Calculated properties

1. Ag5Cu3 (space group No. 12): BEEF-vdW (remark: doubtful) mean density of states in a window of roughly ±0.4 eV centred on EF 0.260 states/eV per atom